Compound & Case & Functional & Average Mg–N bond length [angstrom] & Average bridged Mg–Mg distance [angstrom] & Smallest intermolecular H–H separation [angstrom] & Closest intermolecular C···H contact [angstrom] & Smallest intermolecular C–C separation [angstrom] \\
\hline
solid Mg2(C8H17N2)4 (C8H17N2 has SMILES CC[N-]C(C)=NC(C)(C)C) & molecular crystal, space group P21/c, 4 formula units per primitive cell, an ordered model of a disordered crystal & rev-vdW-DF2 & 2.170 & 3.016 & 2.20 & 2.83 & 3.58 \\